Calculated properties

- CoSi (Pnma, no. 62), under biaxial strain of +2.4% in the (001) plane, other dimensions fixed: HSE electronic DOS in a window of about ±0.2 eV centered on the Fermi energy 0.232 states/eV per atom, energy difference ΔE with respect to the unstrained lattice 19.42 meV/atom, average in-plane stress (tensile positive) 10.97 GPa
- V3PtN (Pm-3m, no. 221): vdW-DF3-opt2 electronic DOS in a window of about ±0.2 eV centered on the Fermi energy 0.911 states/eV per atom
- La2CuGaAl6 (P4mm, no. 99): r²SCAN (remark: doubtful) electronic DOS in a window of about ±0.2 eV centered on the Fermi energy 0.359 states/eV per atom
- NbVSi (P4/nmm, no. 129): HSE electronic DOS in a window of about ±0.2 eV centered on the Fermi energy 0.360 states/eV per atom
- MgVRu2 (P4/mmm, no. 123): rSCAN electronic DOS in a window of about ±0.2 eV centered on the Fermi energy 0.618 states/eV per atom, ⟨vF⟩ 4.094 10⁵ m/s
- PtCu2Al (I-4m2, no. 119), lattice fixed to that of PtNi2Al: DFT-LDA electronic DOS in a window of about ±0.2 eV centered on the Fermi energy 0.340 states/eV per atom, ⟨vF⟩ 7.930 10⁵ m/s
- Hf6TeSe3 (Amm2, no. 38): optB88-vdW electronic DOS in a window of about ±0.2 eV centered on the Fermi energy 0.365 states/eV per atom
- TiTaWAl (F-43m, no. 216): r²SCAN (remark: doubtful: the average over energy may be far from the value at the Fermi level itself, and can even change the other way) electronic DOS in a window of about ±0.2 eV centered on the Fermi energy 0.367 states/eV per atom
- Hf4ZnGa (I422, no. 97): AM05 electronic DOS in a window of about ±0.2 eV centered on the Fermi energy 0.863 states/eV per atom
- WMn2Pt (P4/mmm, no. 123): TM electronic DOS in a window of about ±0.2 eV centered on the Fermi energy 0.727 states/eV per atom, ⟨vF⟩ 2.927 10⁵ m/s, spin polarisation of the electronic states near the Fermi level -58.40 %, largest atomic spin magnetic moment 2.382 μ_B
- L21 YPd2Sn: r²SCAN electronic DOS in a window of about ±0.2 eV centered on the Fermi energy 0.478 states/eV per atom, ⟨vF⟩ 5.476 10⁵ m/s, orientationally averaged unscreened plasma frequency 4.558 eV, orientation-averaged ρλ product 14.27 10⁻¹⁶ Ω m²
- LaSrMg4 (F-43m, no. 216): GGA-PBEsol electronic DOS in a window of about ±0.2 eV centered on the Fermi energy 0.755 states/eV per atom, GH 19.74 GPa, Young's modulus (Voigt–Reuss–Hill average) 49.23 GPa, single-crystal elastic constant C11 53.36 GPa, single-crystal elastic constant C12 22.00 GPa, single-crystal elastic constant C44 23.02 GPa
- Ti2TaWN4 (I4/mmm, no. 139): HSE electronic DOS in a window of about ±0.2 eV centered on the Fermi energy 0.366 states/eV per atom
- W4RhAl5 (P4/m, no. 83): r²SCAN electronic DOS in a window of about ±0.2 eV centered on the Fermi energy 0.556 states/eV per atom
- Mo2IrNi (I4/mmm): r²SCAN electronic DOS in a window of about ±0.2 eV centered on the Fermi energy 0.840 states/eV per atom, ⟨vF⟩ 3.533 10⁵ m/s, orientationally averaged unscreened plasma frequency 5.602 eV, in-plane Drude plasma frequency 6.301 eV, ħω_p,c 3.841 eV, orientation-averaged ρλ product 9.060 10⁻¹⁶ Ω m²
- ZnTi (P4/nmm, no. 129): HSE electronic DOS in a window of about ±0.2 eV centered on the Fermi energy 0.720 states/eV per atom, ⟨vF⟩ 2.999 10⁵ m/s
- HfPtGa (P63/mmc): BEEF-vdW electronic DOS in a window of about ±0.2 eV centered on the Fermi energy 0.547 states/eV per atom
- GaSH (P-6m2, no. 187): GGA-PBEsol electronic DOS in a window of about ±0.2 eV centered on the Fermi energy 0.308 states/eV per atom, ⟨vF⟩ 7.037 10⁵ m/s
- La4Ag3Zn (P4/mmm, no. 123): r²SCAN electronic DOS in a window of about ±0.2 eV centered on the Fermi energy 0.874 states/eV per atom
- CoPdPt2N (P4/mmm): HSE12s (remark: doubtful: it relaxed to a cell whose proportions differ from the given one's by over 8%) electronic DOS in a window of about ±0.2 eV centered on the Fermi energy 0.289 states/eV per atom, spin polarisation of the electronic states near the Fermi level -15.75 %, largest atomic spin magnetic moment 2.703 μ_B
- LuB2C2 (P4/mbm, no. 127): r²SCAN electronic DOS in a window of about ±0.2 eV centered on the Fermi energy 0.153 states/eV per atom
- Ni3Ge (P63/mmc, no. 194), +2.4% uniaxial deformation along [1-100]: PBEsol+SOC electronic DOS in a window of about ±0.2 eV centered on the Fermi energy 0.651 states/eV per atom
- In2Ga2N3Sb (R3m, no. 160), under 16 GPa pressure: GGA-PBEsol (remark: doubtful) electronic DOS in a window of about ±0.2 eV centered on the Fermi energy 0.288 states/eV per atom
- SrGa5 (P6/mmm, no. 191): r²SCAN electronic DOS in a window of about ±0.2 eV centered on the Fermi energy 0.384 states/eV per atom, orientationally averaged unscreened plasma frequency 6.883 eV, in-plane Drude plasma frequency 7.906 eV, ħω_p,c 4.136 eV, orientation-averaged ρλ product 10.93 10⁻¹⁶ Ω m², basal-plane resistivity scaling figure of merit (ρ0λ) 8.764 10⁻¹⁶ Ω m²
- CuSn (P21/m, no. 11): DFT-LDA electronic DOS in a window of about ±0.2 eV centered on the Fermi energy 0.327 states/eV per atom, ⟨vF⟩ 11.13 10⁵ m/s
- BaCu3O4 (Cmmm, no. 65), under biaxial strain of +3% in the (010) plane, other dimensions fixed: GGA-PBEsol electronic DOS in a window of about ±0.2 eV centered on the Fermi energy 0.338 states/eV per atom, spin polarisation of the electronic states near the Fermi level 1.76 %, largest atomic spin magnetic moment 0.219 μ_B, energy difference ΔE with respect to the unstrained lattice 15.47 meV/atom, average in-plane stress (tensile positive) 5.247 GPa
- TiNbZn4 (F-43m, no. 216): HSE12 electronic DOS in a window of about ±0.2 eV centered on the Fermi energy 0.581 states/eV per atom
- IrPdSi (F-43m, no. 216): SOGGA electronic DOS in a window of about ±0.2 eV centered on the Fermi energy 0.343 states/eV per atom, ⟨vF⟩ 8.695 10⁵ m/s, GH 88.57 GPa, Young's modulus (Voigt–Reuss–Hill average) 236.7 GPa, single-crystal elastic constant C11 431.4 GPa, single-crystal elastic constant C12 145.7 GPa
- AgGePSe (R3m): HSE electronic DOS in a window of about ±0.2 eV centered on the Fermi energy 0.057 states/eV per atom
- SrBaCu2As2 (P-3m1, no. 164): DFT-LDA electronic DOS in a window of about ±0.2 eV centered on the Fermi energy 0.169 states/eV per atom
- Sn2CSi5 (P-42m, no. 111): TPSS electronic DOS in a window of about ±0.2 eV centered on the Fermi energy 0.321 states/eV per atom
- Sc2CrAuC (P4/mmm, no. 123), under 4 GPa pressure: HSE electronic DOS in a window of about ±0.2 eV centered on the Fermi energy 0.317 states/eV per atom, spin polarisation of the electronic states near the Fermi level 0.83 %, largest atomic spin magnetic moment 2.580 μ_B